DFT results

According to HISS, Zn_Hf near the a-HfO2/a-In3GaZn2O8 interface (2.0 Å into the amorphous HfO2 from interface 1, at a site bonded to 8 O, Fermi level at the VBM of amorphous In3GaZn2O8, against hcp Zn and hcp Hf) (remark: one site in one model; a hybrid's energy for a metal is a doubtful reference; not checked against measurements) has an E^f (q = +1) of 8.12 eV.
According to HSE06, a gallium vacancy near the interface of HfO2 with the (0001) surface of GaN (0.9 Å into the GaN from interface 1, the Ga face, (0001), of GaN against HfO2, at a site bonded to 3 N + 1 O) (remark: one site in one model; the defect moves or rebonds away from this site; this method missed its lab check) has an isotropic N-14 hyperfine coupling constant of the atom with the largest spin density, charge state +4 of 32.8 MHz.
According to rev-vdW-DF2, the band of the in-plane vibration of H bonded to three Rh (the lower in wavenumber of 2 such; one mode per cell) at the reacting site after the step H2O → OH* + H* (H2O dissociates at a bond to H) on bare (111)-oriented Rh (1.0 nm² cell) (remark: such values missed their lab check in r2SCAN+rVV10; the product may have lower forms) has an ω_harm of 714 cm^-1.
At the r2SCAN+rVV10 level, the etch step (*N)2Si(OH)2 + H2O(g) + H2O(g) → (*N)Si(OH)3 + *NH + H2O(g) (H2O breaking the Si-N back bond, with a second H2O as the proton's relay; once the site has reacted with 1 H2O; the site also has a dative bond to *NH2) on OH/NH-terminated β-Si3N4(0001) (6.0 OH/nm², 6.0 NH/nm²) (1.50 nm² cell) (remark: this method missed its lab check on barriers; a better way to the gas may need less; a higher saddle may lie on the way; includes the relief of any strain from the step before; the saddle covers only part of the step; the surface is metastable, as it has a lower form) shows an overall activation energy (maximum energy rise from any state to any later state, desorption included) of 1.38 eV.
At the HSE06 level, a nearest-neighbor Si_Ge–V_Ge pair in rutile germania (charge -2, spin 1, about C1 symmetry, nucleus: O with 3 Ge at 1.88 to 1.93 Å, 2.48 Å from the atom with the most spin) shows an isotropic part of the ¹⁷O hyperfine tensor of -7.47 MHz, an axial component of the ¹⁷O hyperfine tensor, (A∥ − A_iso)/2 of -6.27 MHz, an oxygen-17 quadrupole coupling constant (QCC) of 7.16 MHz, a quadrupole asymmetry parameter of 0.10, a local spin population from Voronoi analysis of 0.066 electrons and a Ns↑ − Ns↓ in the atom's PAW sphere of 0.002 electrons.
According to HSE06//r2SCAN+rVV10, the removal of one surface atom as H2O(g) on TiO2-terminated tetragonal SrTiO3(001), initially clean, with 9.9 HCl nm⁻² adsorbed (1.21 nm² cell) (remark: not checked against measurements; a rebuilt layer, which a real surface needn't reach; an upper bound) has an E_rem, lowest value among the sites found, any ligands sourced from the surface of 1.54 eV.
At the PBEsol level, the band of the O-H stretch of hydrogen-bonded OH bonded to Si (the highest in wavenumber of 3 such; 3 modes per cell) at the reacting site after the step O-H* + HfCl4 → O-HfCl3* + HCl on 4H-SiC(0001) surface with each topmost Si atom terminated by one OH group (1.0 nm² cell) (remark: an idealized termination; the product may have lower forms) shows an average length of the bonds undergoing the stretching vibration of 0.986 Å.
At the r2SCAN+rVV10 level, the reaction Ge-O-H* + SiMe3(NMe2) → Ge-O-SiMe3* + HNMe2 (next cycle's ligand exchange; following O-H* + GeCl4 → O-GeCl3* + HCl and then O-GeCl3* + H2O → O-GeCl2(OH)* + HCl and then O-GeCl2(OH)* + H2O → O-GeCl(OH)2* + HCl and then O-GeCl(OH)2* + H2O → O-Ge(OH)3* + HCl; the grafted Ge is bonded to one O of the surface) on OH-terminated α-cristobalite SiO2(101) with 4.9 OH nm⁻² as single silanols (1.63 nm² cell) (remark: so low a frequency is only rough) shows a saddle-point imaginary-mode frequency (lower bound) of 80 cm^-1.
According to HSE06 ΔSCF on r2SCAN geometries, the nearest metal to an H on metal at an O vacancy holding one H (charge -1; with two electrons trapped on metals) in amorphous indium gallium zinc oxide with an atomic ratio of In:Ga:Zn = 5:1:6 (remark: not checked against measurements; a learned potential made the glass; most sites may ionize in a larger cell; some sites aren't minima in HSE06; some sites include a lasting rearrangement of the glass; most sites are probably less stable than at charge +1) has a 1σ of the Zn 2p CLS (N = 13 sites with Zn as that atom) of 0.20 eV.
At the r²SCAN level, an In atom (bonded to 4 O; 3.46 Å from the defect) at an O vacancy (charge 0; the missing O was bonded to 3 In and 1 Zn; nearest metals Zn at 1.5 Å, In at 2.1 Å, In at 2.1 Å, In at 2.6 Å and In at 3.5 Å) in amorphous In-Ga-Zn oxide (In:Ga:Zn = 2:1:1) (remark: not checked against measurements; a learned potential made the glass; it may ionize in a larger cell; with the core hole its sign may differ) shows an initial-state contribution to the In 1s binding energy shift from the average over In atoms in the defect-free film of 0.48 eV and a ΔEB(In 1s, initial state) with respect to the same site in the defect-free cell of 0.02 eV.
At the PBEsol at r2SCAN's lattice level, a nearest-neighbor La_Hf–N_O pair in ordered Hf0.5Zr0.5O2 in Pc, no. 7 (polar orthorhombic phase, Hf and Zr in alternate (001) planes, charge 0, at a 4-fold site of O, C1 symmetry, local vibrational mode: the only one, mainly a stretch of O-N) (remark: its lab check passed, but had no case like this; may lie within the host's longitudinal optical band) shows a harmonic vibrational wavenumber of 824 cm^-1.
At the HSE06 on r2SCAN geometries level, Bi replacing Ge at a full screw dislocation in germanium in Fd-3m, no. 227 (Burgers vector 1/2⟨110⟩, line along ⟨110⟩, core structure: glide set, reconstructed with a double period, one defect per 16.1 Å of line) (remark: not checked against measurements; an electronic state is unsure) shows a ground-state charge of the core-segregated defect, Fermi level 48% of the gap above the valence band edge of 0.00 e, an equilibrium charge state q in the bulk for EF = E_VBM + 48% of Eg of 1 e and a Fermi level above the bulk VBM at which the defect at the core changes between charge states +1 and 0 of 0.36 eV.
At the rev-vdW-DF2 level, an ordered monolayer of the thiol C11H24OS (R-SH → RS* + H*, R = 11-hydroxyundecyl, H* on a surface anion) on bare wurtzite ZnO(10-10) (remark: not checked against measurements; a small difference, which magnifies errors) shows a reaction energy ΔEr per molecule inserted into the monolayer (from 2.98 to 3.98 molecules/nm², negative if downhill) of -2.6 eV and a reaction energy ΔEr per molecule inserted into the monolayer (from 3.98 to 4.47 molecules/nm², negative if downhill) of -2.3 eV.
At the PBEsol on rescaled r2SCAN geometries level, a freestanding 1.24-nm-thick (010)-oriented thin film of titanium disilicide in Fddd, no. 70 (with a the shortest axis and c the longest, 18 atomic layers, both faces Si-terminated and cut 0.72 Å above the next Ti layer, with 4.9 N atoms/nm² adsorbed in an ordered layer on the top face, 300 K, current along [100]) (remark: not checked against measurements; partly reconstructed from the ideal cut) shows a ballistic conductance per unit width at E − EF = -0.2 eV of 7.67 G₀/nm, a ballistic conductance per unit width at E − EF = -0.1 eV of 7.41 G₀/nm, a ballistic conductance per unit width at E − EF = +0.1 eV of 6.88 G₀/nm and a ballistic conductance per unit width at E − EF = +0.2 eV of 7.07 G₀/nm.
At the RPBE on rescaled rev-vdW-DF2 geometries level, an adsorbed layer of atomic fluorine on the Si-terminated NiSi2(111) surface (5.9 F atoms/nm²) (remark: the same calculation in rev-vdW-DF2 missed its lab check on pure metals) shows an average adsorption energy per F atom relative to HF(g) − ½ H2(g), negative if exothermic of -1.16 eV.
At the level of a collision-limit estimate on r2SCAN-D4//PBE0-D3(BJ), the gas-phase reaction Cr(CO)5(NCMe) → Cr(CO)5 + MeCN (NCMe: acetonitrile) (remark: not checked against measurements) shows a log10 of an upper bound on the high-pressure rate constant in s⁻¹ at 200 °C of 3.1, a log10 of an upper bound on the high-pressure rate constant in s⁻¹ at 300 °C of 5.7 and a log10 of an upper bound on the high-pressure rate constant in s⁻¹ at 400 °C of 7.6.
According to ωB97M-V/SMD//B3LYP-D4, the second intermediate in the aqueous cleavage of the Si-O bond of Si(OH)2F-OH by HF with HCl (3 further explicit waters, etchant at 1 mol/L, its parts already together, associative path; at this point: adduct) has a Wiberg bond order between the central Si and the leaving O of 0.42, an IAO charge on the central Si atom of 1.99 e and a leaving O atom charge (IAO) of -0.71 e.
At the LDA level, the RP-type layered perovskite Ba3Hf2O7 (stress-free, space group I4/mmm, the ideal Ruddlesden-Popper cell's axes a ≤ b) (remark: the same calculation in r2SCAN+rVV10 missed its lab check) shows a Δε_soft/ε_ion along a of 0.51 and a fraction of the b-axis ionic permittivity due to the soft mode of 0.51.
At the r2SCAN molecular dynamics level, one impact of a neutral 35 eV Ar atom on bare TiN(100) (incident along the normal, aimed at a point 0.1 Å from the highest Ti atom, on a line that passes 0.10 Å from Ti 0.2 Å below the top and 0.10 Å from N 2.2 Å below the top, slab at 0 K, depths below the host's highest atom, negative above it) (remark: one trajectory, not a mean) shows an increase in potential energy at t = 37.7 fs of 16.13 eV, an increase in potential energy at t = 55.4 fs of 18.98 eV, an increase in potential energy at t = 71.8 fs of 20.69 eV, an increase in potential energy at t = 88.1 fs of 17.62 eV, an increase in potential energy at t = 104.8 fs of 14.87 eV and an increase in potential energy at t = 119.7 fs of 10.58 eV.
According to r2SCAN+rVV10, H_i near the a-HfO2/1L-WS2 interface (0.4 Å into the monolayer WS2 from interface 1, bonded to 1 O at charge +1, bonded to 1 Hf at charge -1) (remark: one site in one model; a metastable level in HSE06; its depth differs with its charge; the same calculation in HSE06 missed its lab check) has a trap level Et(0/-1) measured from EV of the WS2 monolayer of 0.26 eV.
According to PBEsol on r2SCAN geometries, Fe_i diffusion in divanadium nitride in P-31m, no. 162 (remark: not checked against measurements) has a migration barrier within the (001) plane of 1.62 eV, an activation energy for migration in three dimensions of 2.08 eV and a solution energy at the highest saddle point, relative to bulk Fe of 4.96 eV.
At the rev-vdW-DF2 level, Co/Si-terminated CoSi2(110) with adsorbed CH2NHC (remark: this method missed its lab check) shows an E_f [CH4(g)/NH3(g)/H2(g) reference] of 2.68 eV.
At the HISS level, N_O near the a-Al2O3/a-InGaZnO4 interface (0.4 Å into the amorphous Al2O3 from interface 2, at a site bonded to 2 Al + 2 In, Fermi level at the VBM of amorphous InGaZnO4, against N2 molecules and O2 molecules) (remark: one site in one model; includes a wider rearrangement of the stack; an unsure charge correction; not checked against measurements) shows an E^f (q = +5) of -6.35 eV and an E^f (q = +4) of -4.79 eV.
According to PBEsol, an uncharged 180° domain wall in an NbOI2-type monolayer of NbOClI (Cl and I on alternate bridges, with the metals paired across Cl) (started within a pair of chains, two walls per 2 cells) (remark: not checked against measurements; the wall may be at a saddle, and functionals differ widely) has a σDW (negative if stripe domains are more stable) of 0.47 meV/Å and a peak polar displacement between the walls normalised to that of the uniformly polarised layer of 0.89.
According to TASK, an O atom in an interstitial position near the boundary between monoclinic HfO2(001) and amorphous SiO2 (5.5 Å into the amorphous SiO2 from interface 1, bonded to 1 O at charge +2, bonded to 2 Si at charge -2) (remark: one site in one model; a metastable level in HSE06; includes a wider rearrangement of the stack; the defect moves or rebonds away from this site; its depth differs with its charge; the same calculation in HSE06 missed its lab check) has an E(+2/+1) − Ev, m-HfO2 of 3.00 eV and an E(0/-1) − Ev, m-HfO2 of 3.01 eV.
According to r2SCAN+rVV10, Hf0.5Zr0.5O2 (polar orthorhombic, No. 29) doped with Y on 6.25% of cation sites and H on 3.12% of anion sites (stress-free, one quasi-random Hf15Zr15Y2O62H2 cell, uniform polarization reversal with the polar and spacer layers swapping roles) (remark: this method missed its lab check; another path to the same state is lower; real films switch at far lower fields) has a theoretical intrinsic coercivity from the steepest slope of the polarization-reversal path, forward of 17.3 MV/cm and a theoretical intrinsic coercivity from the steepest slope of the polarization-reversal path, backward of 12.4 MV/cm.
At the DD-RSH-CAM level, Zr on Ba's site in rhombohedral BaTiO3 in R3m (remark: not converged with the cell's size; less sure for a partly filled d or f shell) shows a (2+/+) level relative to the valence band maximum of 3.82 eV and a (2+/+) level's depth below the conduction band minimum of 1.37 eV.
According to r²SCAN, the Bi_Zr defect in monoclinic zirconium dioxide (net spin 1 μB at charge 0 and 0 μB at charge -1) (remark: one charge is never the lowest (negative U); such values missed their lab check) has an E_rel (q = 0, from the q = -1 geometry) of 0.74 eV, a Huang–Rhys factor S for relaxation in charge state 0 from the geometry of charge state -1 of 12, a 1D effective phonon energy ħΩ, charge 0, 0/-1 CCD of 52 meV, an E_rel (q = -1, from the q = 0 geometry) of 0.82 eV, a Huang–Rhys factor S for relaxation in charge state -1 from the geometry of charge state 0 of 14 and a 1D effective phonon energy ħΩ, charge -1, 0/-1 CCD of 53 meV.
At the r2SCAN+rVV10 level, Zn+W co-substituted ZrO2 with the tetragonal P42/nmc structure (cation-site fractions: 6.25% Zn, 6.25% W) (stress-free, one quasi-random Zr28Zn2W2O64 cell) shows an effective coordination number around O of 3.0 and a mean bond length of oxygen atoms of 2.106 Å.
According to HSE06-D3(BJ)//r2SCAN+rVV10 with a ωB97M-V cluster correction, the etch step (*Si)2(*SiH)SiH + Br(g) → (*Si)2(*SiH)Si• + HBr(g) (Br• taking H) on (2×1)-reconstructed Si(100) surface with each dimer atom capped by a single H (1.18 nm² cell) (remark: not checked against measurements; the product is barely a minimum) has a desorption energy of the gas-phase product of 0.16 eV.
According to RPBE//r2SCAN+rVV10, the etch reaction 1/2 Al2O3(s) + 3 HCl(g) + N2H4(g) → AlCl3(N2H4)(g) + 1.5 H2O(g) of periodic bulk crystal of Al2O3 in R-3c (remark: only r2SCAN+rVV10 has a lab check's verdict) has an energy of the overall reaction per atom removed of -0.88 eV.
According to r²SCAN, one P atom captured by the Ti monovacancy in titanium monocarbide in Fm-3m, no. 225 (P next to 4 C, host C displaced off the lattice sites) has a P Bader charge of 2.46 e and a P Bader volume of 5.8 Å³.